Simulation summary

At the DFT-PBEsol level, a neutral Cu interstitial in SrGeF6 (R-3) (32-atom cell) shows a computed widest gap near the Fermi level of 2.518 eV and a computed gap between filled and empty levels of 0.662 eV.

According to HLE16, Sr4RuGaO8 (Cmmm) (remark: not the ground state) has a largest spin moment on one atom of 2.061 μB.